| Compound | Case | Functional | Remark | Result |
|---|---|---|---|---|
| an α-In2Se3-type monolayer of GaInS2Se (S-Ga-Se-In-S from the bottom) | the polar form is the one with its fourfold metal below, in a form with sixfold metals and the middle anion centred (AbCaB), on the polar form's lattice | DFT-LDA | not checked against measurements | E − E_polar 239.34 meV per 5-atom cell |
| an α-In2Se3-type monolayer of GaInSe3 (Se-Ga-Se-In-Se from the bottom) | the polar form is the one with its fourfold metal below, lowest form kept from a search in a 1×1 cell, on the polar form's lattice, space group P3m1 | r2SCAN+rVV10 | not checked against measurements; only roughly relaxed, and may have returned to the polar or another known form | E − E_polar 6.00 meV per 5-atom cell; magnitude of the electrostatic potential step across it 1.37 V; thickness t between the top and bottom planes of atoms 6.47 Å |
| single-layer α-In2Se3-structured Ga2S2Se with atomic planes S/Ga/Se/Ga/S from the bottom up | centred-middle-anion AbCaB structure with octahedral metals, clamped to the polar lattice | DFT-LDA | not checked against measurements; the gap closes away from the polar form, so it's sensitive to the k-mesh | E − E_polar 202.07 meV per 5-atom cell |
| α-In2Se3-prototype monolayer GaInSSe2 (top to bottom Se-In-S-Ga-Se) | energy zero: polar form, fourfold metal down, structure: AbCaB, sixfold metals, middle anion centred, lattice of the polar form | DFT-LDA | not checked against measurements | E − E_polar 577.02 meV per 5-atom cell |
| an α-In2Se3-type monolayer of In2SSe2 (Se-In-S-In-Se from the bottom) | in a form that is polar, but stacked as AbBaC, on the polar form's lattice | DFT-LDA | not checked against measurements | E − E_polar 11.72 meV per 5-atom cell |
| an α-In2Se3-type monolayer of AlGaSSe2 (Se-Al-S-Ga-Se from the bottom) | the polar form is the one with its fourfold metal below, in a form that is polar, but stacked as AbBaC, on the polar form's lattice | GGA-PBEsol | not checked against measurements | E − E_polar 3.70 meV per 5-atom cell |
| α-In2Se3-prototype monolayer AlGaS2Se (top to bottom S-Ga-Se-Al-S) | the polar form is the one with its fourfold metal below, lowest form kept from a search in a 1×1 cell, on the polar form's lattice, space group P3m1 | r2SCAN+rVV10 | not checked against measurements; only roughly relaxed, and may have returned to the polar or another known form | E − E_polar -343.00 meV per 5-atom cell; magnitude of the electrostatic potential step across it 1.81 V; thickness t between the top and bottom planes of atoms 6.01 Å |
| an α-In2Se3-type monolayer of Al2SSe2 (S-Al-Se-Al-Se from the bottom) | the polar form is the one with its fourfold metal below, in a form with the polarity reversed, on its own relaxed lattice | r²SCAN | not checked against measurements | E − E_polar 55.67 meV per 5-atom cell |
| an α-In2Se3-type monolayer of Ga2Se3 | in a form with both metals fourfold, on the polar form's lattice | r²SCAN | not checked against measurements | E − E_polar 16.10 meV per 5-atom cell |
| α-In2Se3-type GaInS3 monolayer ordered S-Ga-S-In-S upward | reversed form, fourfold metal above, in the cell of the polar form with fourfold metal below | HSE06 on r2SCAN+rVV10 geometries | not checked against measurements | E − E_polar 514.90 meV per 5-atom cell; vacuum-to-vacuum electrostatic potential step (top minus bottom) 1.428 V |
| α-In2Se3-prototype monolayer AlInSeTe2 (top to bottom Te-In-Se-Al-Te) | reversed form, fourfold metal above, in the cell of the polar form with fourfold metal below | GGA-PBEsol | not checked against measurements; the gap closes away from the polar form, so it's sensitive to the k-mesh | E − E_polar 115.10 meV per 5-atom cell |